Computed values

We ran DFT-r2SCAN on a substitutional Co atom (Co(Ge)) in diamond-cubic Ge (overall spin moment 1 μB when the defect charge is 0, 2 μB when it is -1) (remark: may be a broken-symmetry spin state; depends on the cell's size; the carrier changes its orbital on the way; from an extrapolated curve; such barriers missed their lab check, and real ones can be far lower) and found that its classical barrier for electron capture at charge state 0 (configuration-coordinate diagram) is 0.54 eV.
When the Si-Mg pair (Si(N)–Mg(Si)) in beta-Si₃N₄ (space group P6₃/m) (charge 0, Cs symmetry, local vibrational mode: the only one, mostly of atoms other than the defect's Si, in a phonon gap) is calculated with DFT-r2SCAN (remark: its lab check passed, but had no case like this), the harmonic vibrational frequency is 800 1/cm and the ν̃_harm (¹⁴N → ¹⁵N at an N 1.87 Å from the defect Si) is 792 1/cm.
When an isolated C⁰–S⁰ atom pair (lowest unrestricted SCF solution located) is calculated with scalar-relativistic r2SCAN (remark: the basis may hold a barely bound electron too tightly), the net number of unpaired electrons at 0.15 Å is 2.
When SiH₂CH₃ adsorbed on CoSi(100) exposing both Co and Si atoms is calculated with r2SCAN+rVV10//rev-vdW-DF2 (remark: the same calculation in rev-vdW-DF2 missed its lab check; the slab's lower magnetic state isn't used), the E_f [CH₄(g)/SiH₄(g)/H₂(g) reference] is -1.25 eV.